Computed values

Formula  Space group  Theory  V_zz at the Zn nucleus [×10²¹ V/m²]  η of the EFG at Zn  Zn quadrupolar coupling magnitude [MHz]  Highest ν_NQR(Zn) [MHz]
Fr3ZnBr5  I4/mcm  r2SCAN+rVV10  -0.099  0.00  0.291  0.087